Simulation summary

Compound & Space group & Case & Theory & Remark & Result \\
\hline
α-Al₂O₃ & - & Si_Al–V_O, charge 0, spin 1/2, about C1 symmetry, nucleus: O with 3 Al at 1.81 to 1.90 Å, 2.2 Å from the atom with the most spin & PBEsol on HSE06 geometries & this charge is never the stable one & isotropic hyperfine parameter a for ¹⁷O -43.6 MHz; uniaxial hyperfine constant b of the oxygen-17 nucleus (A∥ = a + 2b) -6.68 MHz; ¹⁷O quadrupole coupling constant 1.94 MHz; site spin magnetisation (Voronoi-cell integration) 0.046 electrons \\
monoclinic HfO₂ & #14 & Ni_Hf, charge -1, spin 1/2, about C1 symmetry, nucleus: O with 1 Ni at 1.86 Å and 2 Hf at 2.05 to 2.06 Å, 1.86 Å from the atom with the most spin & DD-PBE0 on HSE06 geometries & the ground state is unsure & isotropic hyperfine parameter a for ¹⁷O -8.16 MHz; uniaxial hyperfine constant b of the oxygen-17 nucleus (A∥ = a + 2b) 5.96 MHz; ¹⁷O quadrupole coupling constant -6.38 MHz; site spin magnetisation (Voronoi-cell integration) -0.046 electrons \\
α-quartz SiO₂ & #154 & Si-site vanadium, charge 0, spin 1/2, about C2 symmetry, nucleus: O with 2 Si at 1.61 Å, 3.99 Å from the atom with the most spin, mean of 2 alike & HSE & - & isotropic hyperfine parameter a for ¹⁷O -0.31 MHz; uniaxial hyperfine constant b of the oxygen-17 nucleus (A∥ = a + 2b) -0.17 MHz; ¹⁷O quadrupole coupling constant -5.26 MHz; nuclear quadrupole coupling asymmetry η 0.25; site spin magnetisation (Voronoi-cell integration) 0.000 electrons \\